Simulation summary

YAG (Y3Al5O12) (Ia-3d), Cu on Al's site, on the 16a site with 6 O neighbours at a mean 1.92 Å by DD-RSH-CAM (remark: this method missed its lab check on levels) => emission width at 300 K (electron capture at charge 0) 0.82 eV
GaN (10-10) slab with every top Ga bonded to one NH2 and every top N to one H, after swapping 6.1 NH2/nm² for Br, reaction NH2(surface) + 1/2 Br2(g) → Br(surface) + 1/2 N2(g) + H2(g), 0.99 nm² surface cell by RPBE//r²SCAN+rVV10 (remark: not checked against measurements) => mean reaction energy (from zero up to this coverage) -0.44 eV
clean wurtzite ZnO(10-10), F atom (bonded to 2 Zn of the surface) of reacted NF3 (split into FN (on O) and 2 × F (on Zn)), areal coverage of 0.75 per square nanometer by r²SCAN ΔSCF on r²SCAN+rVV10 geometries (remark: its lab check passed, but had no case like this; other products may be lower) => core-level F 1s binding energy (from the vacuum level of the adsorbate-free surface, calibrated to one measured line) 688.95 eV
a-Al2SiO5, reaction Si-O + H2 → Si-H + H-O of one molecule with one Si-O bond, local environment of one typical 1.62 Å bond: 5 O around the attacked Si, 1 Si and 2 Al around the leaving O, whose remaining bonds make 93° and 132° with that bond by r²SCAN+rVV10 (remark: a learned potential made the glass; other bonds change too; rough, as the saddle's unstable mode wasn't resolved; the attacked bond doesn't fully break) => zero-point correction to the transition-state energy (relative to the free gas and the empty glass) 0.21 eV
beta-Ga2O3 (C2/m), P on O's site, on the O site with 3 Ga neighbours at a mean 1.91 Å, net spin 0 μB at charge +3 and 1 μB at charge +2, in a metastable form at charge +3 by HISS (remark: it has rearranged away from the named sites; one charge is never the lowest (negative U)) => mass-weighted displacement ΔQ between the charge states (+3/+2) 5.85 amu^½ Å, largest displacement of an atom between the charge states (+3/+2) 0.64 Å
bare (111)-oriented Ni, band of the symmetric Ni-Cl stretch of Cl bonded to three Ni (mixed with the motion of the slab's own bonds; one mode per cell) at the reacting site after the step MoO2Cl2 → MoO2Cl* + Cl*, cell area 0.8 nm² by rev-vdW-DF2 (remark: the product may have lower forms) => mean length of the stretching bonds 2.275 Å
a-GaZnO (Ga:Zn = 2:1), O atom (bonded to 2 Ga and 2 Zn; 2.84 Å from the defect) at an O vacancy (charge 0; the missing O was bonded to 3 Ga; nearest metals Ga at 1.5 Å, Ga at 1.9 Å, Ga at 2.2 Å, Ga at 3.1 Å and Zn at 3.4 Å) by r2SCAN meta-GGA (remark: such values missed their lab check; a learned potential made the glass; includes a lasting rearrangement of the glass) => quadrupole coupling C_Q of ¹⁷O 2.91 MHz, field-gradient asymmetry η 0.88
polar orthorhombic (Pca21) ZrO2 with Y on 6.25% of the cation sites and Mo on 3.12% of the cation sites, stress-free, one quasi-random Zr29Y2MoO64 cell, uniform polarization reversal with oxygen crossing the cation planes, through Pbcm by r²SCAN+rVV10 => mean travel of the anions relative to the cations 0.705 Å, effective charge of an anion over its travel -2.02 e
monoclinic HfO2 (P21/c), substitutional Sn on the Hf site neighboring substitutional Al on the Hf site, most stable geometry for each charge state by DD-r²SCAN (remark: not checked against measurements) => lowest principal value of the elastic dipole (positive if it expands the crystal) (charge -3, Fermi level at the valence band top) 1.5 eV, middle principal value of the elastic dipole (positive if it expands the crystal) (charge -3, Fermi level at the valence band top) 14.4 eV, highest principal value of the elastic dipole (positive if it expands the crystal) (charge -3, Fermi level at the valence band top) 30.2 eV
ZrSiO4 (I41/amd), Si vacancy defect neighboring an O vacancy defect, charge -1, spin 1/2, about C1 symmetry, nucleus: O with 2 Zr at 1.92 to 2.00 Å, 2.6 Å from the atom with the most spin by HSE06 hybrid DFT (remark: this charge is never the stable one) => net p spin on the atom (in its PAW sphere) 0.017 electrons
gas-phase ion-pair formation e⁻ + ScCl2(NMe2) → ScCl2⁻ + NMe2⁺ (rearranged) + e⁻ by ωB97M-V//ωB97X-D3(BJ) (remark: not checked against measurements) => thermochemical threshold energy at 0 K 8.01 eV
Zr(CH3O)* on Al-terminated D0₂₃ (tI16) ZrAl3(110) by rev-vdW-DF2 (remark: this method missed its lab check) => formation energy (against Zr(s), CH4(g), H2O(g) and H2(g)) -0.57 eV